{"formula": "monoclinic HfLi₂Au₂Hg", "sg": "Cm", "xc": "HSE06", "remark": "doubtful: the cell and its end members may not have kept one structure", "energy relative to the composition-weighted average of HfAu₄Hg and HfLi₄Hg in their C2/m forms [meV atom⁻¹]": -218.6}